Simulation summary

SrAuBi (P-6m2), (11-20) surface, film thickness 9.5 Å by r2SCAN+D3(BJ)-ATM → surface energy per unit area 0.7 J/m^2
TaCo (P63/mmc), Ta_Co (q = 0) center, 36-atom supercell by HSE06 → density of electronic states g(E) within roughly 0.4 eV on either side of the Fermi level 0.731 states/eV per atom
RaGa2Br6, V_Ra (q = 0) center in a sheet, 36-atom supercell by MS1 → total spin moment per cell 2 Bohr magnetons, maximum atom-resolved spin moment 0.092 Bohr magnetons
ScGeO (P4/nmm), Cl_O center, 1 out of 8 by PBEsol → substitutional energy 4.5 eV